{"compound": "ordered MgS0.5Se0.5", "space_group": "No. 115", "method": "HSE03", "calculated band gap [eV]": 3.64}
{"compound": "Si3Ni2", "space_group": "Immm", "system": "on the lattice of Al3Ni2", "method": "r²SCAN", "calculated band gap [eV]": 0.00}
{"compound": "KAg2RhF6", "space_group": "No. 148", "method": "DFT-LDA", "calculated band gap [eV]": 1.10}
{"compound": "NbNi4Ga", "space_group": "P-1", "method": "GGA-PBEsol", "calculated band gap [eV]": 0.00}
{"compound": "ordered In0.5Ga0.5Se0.5S0.5", "space_group": "No. 6", "method": "WC", "calculated band gap [eV]": 0.42}
{"compound": "CaAgZnSi2", "space_group": "No. 119", "system": "(001)-plane biaxial strain: -1.5%", "method": "HSE", "calculated band gap [eV]": 0.00}
{"compound": "RbTlBa2Cl6", "space_group": "No. 146", "method": "HSE", "calculated band gap [eV]": 5.71}
{"compound": "IrRhPt10", "space_group": "No. 139", "method": "HSEsol", "calculated band gap [eV]": 0.00}
{"compound": "Li6PN", "space_group": "No. 187", "system": "SL with (m, n) = (1, 1)", "method": "HSE", "calculated band gap [eV]": 1.13}
{"compound": "NaAgCd4Ga2Se8", "space_group": "No. 6", "method": "r²SCAN", "calculated band gap [eV]": 1.23}
{"compound": "CsScMnCl6", "space_group": "No. 149", "method": "HSE", "calculated band gap [eV]": 4.67}
{"compound": "InGa5P6", "space_group": "No. 146", "method": "WC", "calculated band gap [eV]": 1.10}
{"compound": "SiBr2Cl", "space_group": "No. 12", "system": "pressurized to 0.5 GPa", "method": "HSE06+D3", "calculated band gap [eV]": 5.44}
{"compound": "InAl3AsSb3", "space_group": "Cm", "method": "QSGW", "calculated band gap [eV]": 1.38}
{"compound": "MgPSe", "space_group": "No. 31", "method": "vdW-DF2", "calculated band gap [eV]": 0.00}
{"compound": "AlZrCN", "space_group": "No. 160", "method": "GGA-PBEsol", "calculated band gap [eV]": 0.00}